First-principles data

PET-OMat-S (machine-learned potential) gives HfV (P-6m2) a c44 of 16.77 GPa and a Hill-averaged Poisson ratio of 0.465.
AM05 predicts that Mn2P (P-62m) (spins ferromagnetic) has a net spin moment of 1.1 μB per atom.
DFT-PBEsol predicts that Ba2RuTiO6 (P4/mmm) (remark: doubtful) has an electron spin polarization in an energy window around EF of 8.71 % and a maximum spin magnetic moment on a single atom of 0.145 μB.
HSE06@PBE predicts that Ga2GeSiO7 (Cm) has a computed direct gap Eg,dir of 4.226 eV.
DFT-PBEsol predicts that Sr3FeN3 (P6_3/m) (remark: not the ground state) has an E_form of -0.8 eV atom⁻¹.
GFN1-xTB (tight binding) gives α-Si3N4 (+1.2% biaxial strain in the (0001) plane) a strain energy of 3.559 meV atom⁻¹ and a direction-averaged in-plane stress σip (positive for tension) of 4.134 GPa.
PET-OMat-S (machine-learned potential) gives L12 YAl3 (Pm-3m) a bulk modulus K of 72 GPa.
PET-MAD-S 1.6 (machine-learned potential) predicts that K2HgF2Cl2 (I4/mmm) has an average volume per atom of 27 Å^3/atom.
In the lab, C (Fd-3m) shows a = 3.567 Å (diamond, 300 K) and a density of 3.52 g/cm³ (diamond, CVD). DFT (r2SCAN) predicts that C (Fd-3m) has a cell length a of 3.560 Å, a mass density of 3.536 g cm⁻³ and a mean nearest-neighbor separation of 1.542 Å.
DFT-PBEsol predicts that La4HfTi3O14 (R-3m) (-3.6% biaxial strain in the (0001) plane, other dimensions held) has a computed direct gap Eg,dir of 3.083 eV.
LAK predicts that Ni3Au3InSn (Pmm2) has a net spin moment of 0.2 μB per atom.
PBE+U gives RbNa2CoO3 (Pmmn) a cell length a of 6.107 Å, a length of lattice vector b of 6.451 Å and a length of lattice vector c of 6.154 Å.
DFT-PBEsol gives Pb2ZrTiO6 (Pmm2) (+2.25% biaxial strain in the (010) plane) an average volume per atom of 14 Å^3/atom.
DFT-PBE gives hcp Y (P6_3/mmc) a mean density of states in a window of roughly ±0.2 eV centred on EF of 1.939 states/eV per atom and an average Fermi velocity of 2.640 10⁵ m/s.
DFT-PBEsol gives NaAlS2 (I4_1/amd) a computed direct gap Eg,dir of 2.460 eV.
DFT-PBE gives Sr2Zr2OSe5 (Amm2) (at 3 GPa) a cell length a of 6.148 Å, a length of lattice vector b of 7.051 Å, a length of lattice vector c of 11.55 Å, a mass density of 5.099 g cm⁻³, a mean nearest-neighbor separation of 2.592 Å and a shortest Sr–neighbor distance in the first coordination shell of 3.191 Å.